First-principles data

formula; case; theory; remark; result
hydrogen interstitial (H_i) in a-InGaZnO4 quenched at a rate of 270 K/ps; EF = E_CBM, μ = ½E(H2); HISS; "a learned potential made the glass; not checked against measurements"; "site-to-site standard deviation of the formation energy in charge state +1 0.27 eV; SD over sites of the formation energy E_f in the -1 charge state (non-hydride configurations excluded at -1) 0.39 eV"
Cl on O's site in amorphous In-Ga oxide (In:Ga = 1:1); Fermi level at the conduction band minimum, against ½Cl2 and ½O2; DFT-HSE06; "a learned potential made the glass; not checked against measurements; some of its traps are shallow in r2SCAN, and may ionise in a larger cell"; site-to-site standard deviation of the formation energy in charge state -1 0.54 eV